compound & space group & system & method & remark & result \\
\hline
Hg$_{2}$Te$_{7}$Zn$_{5}$ & Cm & - & r2SCAN+D3(BJ)-ATM & - & calculated largest gap near E$_{F}$ 0.964 eV; calculated energy gap between occupied and unoccupied states 0.964 eV \\
AgLa$_{2}$Si & P2$_{1}$/m & - & r²SCAN & - & min. internuclear distance 2.837 Å \\
AlAuS$_{2}$ & P2/c & (110)-oriented surface, film thickness 6.3 Å & HSE06 & - & mean NN distance 2.257 Å; film thickness (nucleus to nucleus) 9.382 Å; min. internuclear distance 2.185 Å \\
Ge$_{2}$La$_{3}$PdSn$_{3}$ & P$\bar{6}$2m & (10$\bar{1}$0)-oriented surface, film thickness 13.2 Å & r²SCAN & doubtful: the cells may differ in a second way, such as a distortion that only some of them made, so their differences needn't come from the stated change & DOS within ~0.2 eV of E$_{F}$ 0.443 states/eV per atom \\